Calculations on N on O's site next to N on O's site in MgO in Fm-3m (charge -1, spin 1/2, about D2h symmetry, nucleus: Mg with 2 N at 2.09 to 2.10 Å and 4 O at 2.11 to 2.16 Å, 2.09 Å from the atom with the most spin, mean of 2 alike) with r2SCAN on HSE06 geometries yield a quadrupole coupling eQVzz/h of ²⁵Mg of 7.47 MHz and a net spin on the atom (in its Voronoi cell) of 0.002 electrons.